First-principles data

Task: estimate the r²SCAN result for Mg4NiRh (I422).
Answer: density ρ 4.07 g cm⁻³, E_compound − E_competing phases 14 meV/atom, cohesion energy 3.08 eV per atom and DOS at EF 0.37 per eV per atom

Q: What does r²SCAN give for V(HF₂)F₂ (C2/m)?
A: The theoretical direct gap Eg^dir is 0.96 eV.